Calculated properties

r²SCAN+rVV10 gives monolayer arsenene on a Ti3C2Cl2 electrode a unrelaxed work of separation of 0.212 J/m², a spacing of 3.547 Å, a work function of the contact of 4.520 eV and a change of vacuum level on adding the sheet of 0.100 eV.
r²SCAN+rVV10 gives monolayer BiOBr on TiN(100) a unrelaxed work of separation of 0.556 J/m², a spacing of 3.067 Å, a work function of the contact of 2.807 eV and a change of vacuum level on adding the sheet of 1.302 eV.